Calculated properties

Calculations on the gas-phase dissociative ionization e⁻ + YHCl2 → YHCl⁺ + Cl + 2 e⁻ with PBE0-D3(BJ)//ωB97X-D3(BJ) (remark: not checked against measurements) yield a thermochemical threshold at 0 K of 11.68 eV.
Calculations on the gas-phase ion-pair formation e⁻ + InMe2(O2CH) → InMe(O2CH)⁺ + CH3⁻ + e⁻ with CCSD(T)//ωB97X-D3(BJ) (remark: not checked against measurements) yield a thermochemical threshold at 0 K of 9.51 eV.